Simulation summary

| crystal | space group | system | theory | result |
|---|---|---|---|---|
| Nb₃Mo₃Hg | P4/nmm | - | r2SCAN | bulk elastic modulus 162 GPa |
| Cu₂Ga₂Si₃P₄S₄ | P-4 | carriers: holes | HSE06 | smallest eigenvalue of the HSE06 hole effective mass tensor 0.56 m0; HSE06-calculated hole mass m_h along the highest-mass direction 0.99 m0; assured DOS mass m_d* for holes from HSE06 1.52 m0; valence band complexity factor N_v*K* from HSE06 3.6; assured hole complexity factor calculated with the HSE06 hybrid functional 3.6; minimum same-k energy spacing between the topmost valence band and the next near the valence band maximum in HSE06 0.01 eV |
| Ta₃AlN | Cmcm | - | r2SCAN | elastic shear modulus 106 GPa; modulus of elasticity in tension 275 GPa |
| Ti₂RuSn | F-43m | - | r2SCAN | largest atomic magnetic moment 1.24 μ_B; μ_0M_s 0.36 T; magnitude of the spin polarisation of the Fermi-level density of states 91 %; energy advantage of parallel spin alignment over the best alternative arrangement 127 meV per magnetic atom |
| ScAg₁₂ | Im-3 | - | r2SCAN | heat of formation 0.04 eV atom⁻¹ |
| Ag₃Zn₂TaO₆ | C2/m | (010) face | r2SCAN | surface energy σ 0.67 J m-2 |
| Li4Cr2Si3O10 | C2/c | - | r2SCAN+U | magnetic moment per atom 0.00 μB per atom |
| Mg₈Ni₁₅PdO₂₄ | Cmm2 | - | r2SCAN+U | V/N 9.3 Å3/atom |